PBE0 run on CsRb2F6 (space group Immm) finished: maximum local magnetic moment = 0.48 Bohr magnetons, saturation magnetization = 0.00 T, energy of the lowest non-ferromagnetic order relative to the ferromagnetic state = 0.0 meV per magnetic atom
r2SCAN+rVV10 run on Co3NiH2 (space group P4/mmm) finished: maximum local magnetic moment = 1.88 Bohr magnetons, saturation magnetization = 1.37 T, magnitude of the spin polarisation P at the Fermi energy = 65 %, energy of the lowest non-ferromagnetic order relative to the ferromagnetic state = 130 meV per magnetic atom
r2SCAN+rVV10 run on orthorhombic KMnFeF6 (space group Pmmm) finished: maximum local magnetic moment = 4.03 Bohr magnetons, saturation magnetization = 0.00 T, energy of the lowest non-ferromagnetic order relative to the ferromagnetic state = -114 meV per magnetic atom
r2SCAN+rVV10 run on goethite (FeO(OH)) (space group Pnma) finished: maximum local magnetic moment = 3.75 Bohr magnetons, saturation magnetization = 0.00 T, energy of the lowest non-ferromagnetic order relative to the ferromagnetic state = -261 meV per magnetic atom [experiment: ordered moment = 4 μB (α (goethite), for Fe), saturation magnetisation = 0.0025 T (α, goethite, 298 K, approximate, weak ferromagnetism of antiferromagnet)]